Calculated properties

r2SCAN+rVV10 predicts that the reaction C4H10N* + H2 → BuNH2 + H* at a full inhibitor layer of butylamine (bound by BuNH2 → C4H10N* + ½ H2; 2.5 per nm²) on Ru (0001), bare (cell footprint 1.57 nm²) (remark: this method missed its lab check on layers' densities and losses) has an adsorbed-product state energy with respect to the isolated reactants of -1.20 eV, a reaction energy between isolated reactants and isolated products of 0.30 eV and an energy of desorption of the volatile product of 1.50 eV.
optB88-vdW//r2SCAN+rVV10 predicts that the reaction [C7H5O2]* + HfCl4 → Cl* + [C7H5O2]HfCl3* at a full inhibitor layer of benzoic acid (bound by PhCOOH → C7H5O2* + ½ H2; 2.0 per nm²) on W (110), bare (cell footprint 1.48 nm²) (remark: not checked against measurements) has an adsorbed-product state energy with respect to the isolated reactants of -0.57 eV.
r2SCAN+rVV10 gives the reaction Cl* + MoF6 → F* + MoF5Cl on chlorinated m-HfO2(-111) (2.3 terminal Cl/nm², 6.9 bridging Cl/nm²) (cell footprint 1.31 nm²) (remark: includes the strain of a crowded layer) a newly formed F-Hf bond length in the product of 1.93 angstrom.
optB88-vdW//r2SCAN+rVV10 gives the reaction O-[C3H9Si]* + NiCp2 → O-Ni(C5H5)* + [C3H9Si]C5H5 (NiCp2 = bis(cyclopentadienyl)nickel) at a full inhibitor layer of (dimethylamino)trimethylsilane (bound by SiMe3(NMe2) + H* → SiC3H9* + C2H7N; 2.8 per nm²) on a-SiO2 (4.1 OH/nm²) (cell footprint 1.45 nm²) (remark: not checked against measurements; its electronic state is in doubt; one patch of a glass that a learned potential made; the slab has a lower form) an adsorbed-product state energy with respect to the isolated reactants of 1.56 eV.
rev-vdW-DF2//r2SCAN+rVV10 gives the reaction HfCp2Me2 → HfC11H13* + CH3* (HfCp2Me2 = bis(cyclopentadienyl)dimethylhafnium) at a full inhibitor layer of 3-hexyne (bound by hexyne → C6H9* + ½ H2; 2.7 per nm²) on Cu (111), bare (cell footprint 1.48 nm²) (remark: not checked against measurements; a higher saddle may lie on the way; a surface atom is drawn up, over an unknown barrier; an unconfirmed saddle) a transition-state energy relative to the separated reactants of 3.25 eV, an activation energy from the adsorbed state of 3.76 eV and a transition-state energy difference between the inhibited and uninhibited surfaces (inhibited − uninhibited, each at its best site) of 3.20 eV.
transition-state theory on optB88-vdW//r2SCAN+rVV10 predicts that the reaction MoO2Cl2 → MoO2Cl2* (between the inhibitors) at a full inhibitor layer of butanoic acid (bound by nPrCOOH → C4H7O2* + ½ H2; 5.6 per nm²), less one molecule per cell, on bare (100) face of TiN (1.78 nm² periodic slab, gas held at 10 Pa) (remark: not checked against measurements; from a constrained structure, not a true saddle; the adsorbed precursor is ionized, so this holds only at about one per cell; the top may be a constrained point on the way into the layer; with estimated vibrations) has an activation energy of the reaction from the adsorbed state, from the local Arrhenius slope at 400 °C of 0.23 eV, a decadic logarithm of the rate coefficient in s⁻¹ for reaction out of the adsorbed state at 400 °C of 10.5 and a log10 of the forward rate per site in s⁻¹ at 400 °C, ignoring the reverse reaction of 3.2.
transition-state theory on optB88-vdW//r2SCAN+rVV10 gives the reaction Ru(EtCp)2 → C14H17Ru* + H* (by C-H scission, on the surface's metal atoms; Ru(EtCp)2 = bis(ethylcyclopentadienyl)ruthenium) at a full inhibitor layer of (dimethylamino)trimethylsilane (bound by SiMe3(NMe2) → SiC3H9* + C2H6N*; 1.1 per nm²), less one molecule per cell, on (110)-oriented Mo with a (2×1) superstructure of O in threefold hollows (one O per two surface Mo atoms) (1.82 nm² periodic slab, gas held at 10 Pa) (remark: not checked against measurements; with estimated vibrations) an activation energy of the reaction from the adsorbed state, from the local Arrhenius slope at 250 °C of 0.82 eV, a decadic logarithm of the rate coefficient in s⁻¹ for reaction out of the adsorbed state at 250 °C of 5.5, a decadic logarithm of the reverse reaction rate constant, k in s⁻¹, at 250 °C of 6.2 and a log10 of the fraction of impinging molecules that react at 250 °C of -1.4.
transition-state theory on optB88-vdW//r2SCAN+rVV10 predicts that tricarbonyl(trimethylenemethane)ruthenium adsorbed on a full inhibitor layer of (dimethylamino)trimethylsilane (bound by SiMe3(NMe2) + H* → SiC3H9* + C2H7N; 2.8 per nm²) on wurtzite-type CoO(0001) surface with a bridging OH coverage of 5.7 nm⁻² (model of the native oxide of Co) (cell footprint 1.40 nm²) (remark: not checked against measurements; this method nearly closes the oxide's gap; with estimated vibrations) has a log10 of the rate coefficient for molecular desorption in s⁻¹ at 150 °C of 12.9.
transition-state theory on ωB97M-V//r2SCAN+rVV10 predicts that the reaction C9H22NO3Si* → C9H20O3Si + NH2* at a full inhibitor layer of (3-aminopropyl)triethoxysilane (bound by APTES → SiC9H22NO3* + H*; 1.7 per nm²) on amorphous Si3N4 with 4.3 NH2 and 4.3 NH per nm² (1.16 nm² cell) (remark: r2SCAN+rVV10 missed its lab check on layers' densities and losses; its edge-sharing tetrahedra may be unusually reactive; one patch of a glass that a learned potential made; the slab has a lower form) has a log10 of the site-normalised net rate (s⁻¹) at 150 °C, parallel reactions not considered of -21.9, a log10 of the site-normalised net rate (s⁻¹) at 250 °C, parallel reactions not considered of -15.4, a log10 of the site-normalised net rate (s⁻¹) at 350 °C, parallel reactions not considered of -10.9 and a log10 of the site-normalised net rate (s⁻¹) at 450 °C, parallel reactions not considered of -7.6.
ωB97M-V//r2SCAN+rVV10 gives H2 adsorbed on amorphous Ta2O5 with 4.7 OH per nm², carrying the product of O-H* + Mo(NMe2)4 → O-Mo(NMe2)3* + HNMe2 (with further changes of bonds) (cell footprint 1.27 nm²) (remark: not checked against measurements; one patch of a glass that a learned potential made; the precursor's own reaction is doubtful; the slab has a lower form) a molecular E_ads, negative for exothermic adsorption of -0.16 eV.
rev-vdW-DF2//r2SCAN+rVV10 gives H2 adsorbed on a-Al2O3 (7.2 OH/nm²) bearing O-Mo(PhEt)(PhEt·H)* formed by O-H* + Mo(PhEt)2 → O-Mo(PhEt)(PhEt·H)* (cell footprint 2.22 nm²) (remark: not checked against measurements; one patch of a glass that a learned potential made; the slab has a lower form) a molecular E_ads, negative for exothermic adsorption of -0.06 eV.
rev-vdW-DF2//r2SCAN+rVV10 gives MoCl5 adsorbed on OH-terminated hexagonal La2O3(0001) at a coverage of 10.0 OH nm⁻² (cell footprint 1.20 nm²) (remark: not checked against measurements; includes a rearrangement of the surface; the slab has a lower form; the surface has many forms, and lower ones may exist) a molecular E_ads, negative for exothermic adsorption of -3.99 eV.
transition-state theory on ωB97M-V//r2SCAN+rVV10 gives the reaction Ru(C5H5)(CO)2* + H2 → RuH(C5H5)(CO)2* + H* (with that H on an atom that held the fragment, and then RuC7H6O2 leaves to the gas) on amorphous WO3 with 4.1 OH per nm² (a model of tungsten's native oxide), carrying the product of O-H* + RuCpEt(CO)2 → O-Ru(C5H5)(CO)2* + C2H6 (1.46 nm² periodic slab, gas held at 10 Pa) (remark: not checked against measurements; an upper limit; one patch of a glass that a learned potential made; the precursor's own reaction is doubtful) a log10 of the site-normalised net rate (s⁻¹) at 150 °C, parallel reactions not considered of -8.7, a log10 of the site-normalised net rate (s⁻¹) at 250 °C, parallel reactions not considered of -6.3, a log10 of the site-normalised net rate (s⁻¹) at 350 °C, parallel reactions not considered of -4.6 and a log10 of the site-normalised net rate (s⁻¹) at 450 °C, parallel reactions not considered of -3.4.
transition-state theory on HSE06-D3(BJ)//r2SCAN+rVV10 gives bis(ethylcyclopentadienyl)ruthenium adsorbed on a full inhibitor layer of bis(dimethylamino)dimethylsilane (bound by SiMe2(NMe2)2 + H* → SiC4H12N* + C2H7N; 2.0 per nm²), less one molecule per cell, on amorphous MoO3 slab with a surface OH density of 4.1 per nm², modeling the native oxide on molybdenum (cell footprint 1.46 nm²) (remark: not checked against measurements; one patch of a glass that a learned potential made; the adsorbed precursor is ionized, so this holds only at about one per cell; with estimated vibrations) an activation energy for molecular desorption from the Arrhenius equation at 250 °C of 0.77 eV, a log10 of the rate coefficient for molecular desorption in s⁻¹ at 150 °C of 9.1, a log10 of the rate coefficient for molecular desorption in s⁻¹ at 250 °C of 10.9 and a log10 of the rate coefficient for molecular desorption in s⁻¹ at 350 °C of 12.0.
transition-state theory on r2SCAN+rVV10 gives the reaction Si-H* + Si3H8 → Si-SiH(SiH3)2* + H2 on (2×1)-reconstructed Si0.5Ge0.5(100) with each dimer atom capped by one H (1.22 nm² periodic slab, gas held at 10 Pa) (remark: this method missed its lab check on sticking probabilities; one random arrangement of the alloy; with estimated vibrations) a log10 of the site-normalised net rate (s⁻¹) at 150 °C, parallel reactions not considered of -21.1, a log10 of the site-normalised net rate (s⁻¹) at 250 °C, parallel reactions not considered of -17.0, a log10 of the site-normalised net rate (s⁻¹) at 350 °C, parallel reactions not considered of -14.3 and a log10 of the site-normalised net rate (s⁻¹) at 450 °C, parallel reactions not considered of -12.2.
transition-state theory on rev-vdW-DF2//r2SCAN+rVV10 predicts that the reaction O-H* + Ru(tmm)(CO)3 → O-Ru(CO)3(tmm·H)* (Ru(tmm)(CO)3 = tricarbonyl(trimethylenemethane)ruthenium) at a full inhibitor layer of aniline (bound by aniline + OH* → C6H6N* + H2O; 4.3 per nm²), less one molecule per cell, on a-InGaZnO4 (6.9 OH/nm²) (1.16 nm² periodic slab, gas held at 10 Pa) (remark: not checked against measurements; one patch of a glass that a learned potential made; the slab has a lower form; with estimated vibrations) has an activation energy of the reaction from the adsorbed state, from the local Arrhenius slope at 250 °C of 2.04 eV, a decadic logarithm of the rate coefficient in s⁻¹ for reaction out of the adsorbed state at 250 °C of -6.7 and a log10 of the forward rate per site in s⁻¹ at 250 °C, ignoring the reverse reaction of -15.7.
transition-state theory on optB88-vdW//r2SCAN+rVV10 predicts that the reaction Mo(CO)6 → MoC6O6* (in which the surface's O-H bond parts) on (0001) facet of wurtzite-type ZnO bearing 5.6 bridging hydroxyl (OH) groups per square nanometer (1.08 nm² periodic slab, gas held at 10 Pa) (remark: r2SCAN+rVV10 missed its lab check on sticking probabilities; the polar slab has an unscreened field) has an activation energy of the reaction from the adsorbed state, from the local Arrhenius slope at 250 °C of 0.26 eV, a decadic logarithm of the rate coefficient in s⁻¹ for reaction out of the adsorbed state at 250 °C of 9.5, a decadic logarithm of the reverse reaction rate constant, k in s⁻¹, at 250 °C of 4.7 and a log10 of the forward rate per site in s⁻¹ at 250 °C, ignoring the reverse reaction of 1.2.
transition-state theory on optB88-vdW//r2SCAN+rVV10 predicts that (cyclopentadienyl)tris(dimethylamido)hafnium adsorbed on bare (100) face of TiC (cell footprint 1.21 nm²) (remark: not checked against measurements) has an activation energy for molecular desorption from the Arrhenius equation at 250 °C of 1.46 eV, a log10 of the rate coefficient for molecular desorption in s⁻¹ at 150 °C of 5.6, a log10 of the rate coefficient for molecular desorption in s⁻¹ at 250 °C of 9.0, a log10 of the rate coefficient for molecular desorption in s⁻¹ at 350 °C of 11.2 and a log10 of the rate coefficient for molecular desorption in s⁻¹ at 450 °C of 12.8.